Simulation summary

1. Mn2Pt5Zn (space group Pbam): r2SCAN meta-GGA theoretical E_gap 0.00 eV
2. Li3Au8 (space group C2/m): vdW-DF-cx density of states within about 0.4 eV of the Fermi energy 0.253 states/eV per atom
3. NaSnF2Br (space group P21/m): MVS theoretical E_gap 3.71 eV
4. Au2SbTe (space group R-3m): DFT (PBEsol) density of states within about 0.2 eV of the Fermi energy 0.536 states/eV per atom, Fermi-surface average of vF 9.197 10⁵ m/s, polycrystalline shear modulus in the Voigt-Reuss-Hill approximation 20.97 GPa, isotropic Young's modulus in the Voigt–Reuss–Hill (VRH) scheme 58.67 GPa, C11 127.9 GPa, C12 74.01 GPa
5. CaRu4Ge6 (space group I-42m), (001) surface, 9.1 Å film: DFT (PBEsol) surface energy per unit area 1.71 J m-2
6. L12 FePd3 (space group Pm-3m), Ru substituting for Pd, 1 in 24: r2SCAN meta-GGA largest local spin magnetic moment μ_spin 3.471 μB
7. In2Ga3Sb5 (space group I-4m2), neutral In vacancy, 30-atom cell, from the pure elements: SG4 (remark: doubtful: it includes the strain energy of another functional's geometry) ΔEf 2.00 eV
8. (110)-oriented W3Ta5 surface (space group P4/mmm), 6.8 Å film: DFT (PBEsol) surface energy per unit area 3.02 J m-2
9. AgNiPd6 (space group P4/mmm), point defect Ag_Pd^{×} (next to 4 Ag and 8 Pd), 32-atom cell: r2SCAN meta-GGA density of states within about 0.4 eV of the Fermi energy 1.008 states/eV per atom, spin polarization near EF -40.26 %, net spin magnetisation per cell 9.957 μB, largest local spin magnetic moment μ_spin 1.043 μB
10. Cs2NbBr2I4 (space group I4/mmm), neutral Cs vacancy, 36-atom cell, from the pure elements: HSE06 hybrid DFT (remark: doubtful: it includes the strain energy of another functional's geometry) ΔEf 2.99 eV
11. SnAgSb (space group F-43m): optB88-vdW volume 27.4 Å³/atom
12. Pd3CdO4 (space group Pm-3n), point defect V_Cd^{×}, 32-atom cell, from the pure elements: r2SCAN+rVV10 ΔEf 1.87 eV
13. PtRh2YB (space group P2/m), point defect La_Y, 1 in 6: optB88-vdW density of states within about 0.4 eV of the Fermi energy 0.168 states/eV per atom
14. Fe2PtNiN (space group P4/mmm), Co substituting for Fe, 1 in 12: DFT (PBEsol) density of states within about 0.4 eV of the Fermi energy 0.862 states/eV per atom, spin polarization near EF -52.22 %, net spin magnetisation per cell 35.25 μB, largest local spin magnetic moment μ_spin 2.467 μB
15. InAlCdO4 (space group Imma): r2SCAN meta-GGA Debye temperature ΘD from the average sound velocity 458.4 K
16. AgTi2 (space group I4/mmm), point defect Ru_Ag, 1 in 9: DFT (PBEsol) density of states within about 0.4 eV of the Fermi energy 0.693 states/eV per atom
17. Cu6Pt5PdNi2Co2 (space group P1): HSE06 hybrid DFT (remark: doubtful: it includes the strain energy of another functional's geometry) ΔHf -0.15 eV atom⁻¹
18. Ge2BiSb3Te8 (space group Pm), isolated sheet, 1 layer: optB88-vdW (remark: doubtful) electron affinity (EA) 4.83 eV
19. SnSi3CGe3 (space group R3m): PET-OMat-S (machine-learned potential) polycrystalline shear modulus in the Voigt-Reuss-Hill approximation 52.35 GPa, isotropic Young's modulus in the Voigt–Reuss–Hill (VRH) scheme 128.3 GPa, C11 154.1 GPa, C12 42.49 GPa, C13 34.04 GPa, C33 172.0 GPa
20. Al2Ga3P2As3 (space group Cm), point defect Zn_Al (site 2 of 2), 1 in 6: PBEsol+D3 (remark: doubtful: it includes the strain energy of another functional's geometry) substitutional energy 1.05 eV
21. AlGa3Pt2Sc2 (space group Cm): r2SCAN meta-GGA a-axis lattice constant 9.761 Å, cell length b 4.203 Å, c-axis length 6.608 Å, density 8.773 g/cm3, mean NN distance 2.602 Å, lattice angle β of the conventional cell 90.30 deg
22. NiCu3Te2Se2 (space group Cmm2): DFT-LDA (remark: doubtful: it includes the strain energy of another functional's geometry) ΔHf -0.03 eV atom⁻¹
23. Al2GaMg2 (space group P2/m): DFT (PBEsol) min. optical phonon freq. at Γ (imag. as negative) 69.85 cm^-1
24. (110)-oriented Al2Cu4Sr3 surface (space group C2/m), 12.0 Å film: optB88-vdW density of states within about 0.2 eV of the Fermi energy 0.653 states/eV per atom
25. Sc2AsSb (space group P4/mmm): MACE-MPA-0 (machine-learned potential) volume 23.3 Å³/atom
26. (10-10)-oriented Sn2CuCo surface (space group P-3m1), 10.3 Å film: PET-OMat-S (machine-learned potential) surface energy per unit area 0.93 J m-2
27. TiTa2W2Mo4 (space group C2/m), (100) surface, 12.8 Å film: r2SCAN meta-GGA density of states within about 0.2 eV of the Fermi energy 0.714 states/eV per atom
28. scheelite-type VYO4, point defect H_O, 6.25% H: DFT (PBEsol) net spin magnetisation per cell 1 μB, largest local spin magnetic moment μ_spin 0.620 μB
29. TiCu9In2 (space group C2/m), neutral Ti-on-In antisite, 36-atom cell: HSE06 hybrid DFT density of states within about 0.4 eV of the Fermi energy 0.424 states/eV per atom
30. HgZn4S2Te3 (space group R3m), (11-20) surface, 8.3 Å film: DFT (PBEsol) electron affinity (EA) 3.88 eV
31. (101)-oriented AgNiPt4 surface (space group P4/mmm), 10.7 Å film: DFT (PBEsol) magnetic moment per atom 0.26 μ_B/atom
32. (11-20)-oriented Ru2Mo4NbTi surface (space group R-3m), 11.0 Å film: r2SCAN meta-GGA density of states within about 0.2 eV of the Fermi energy 0.980 states/eV per atom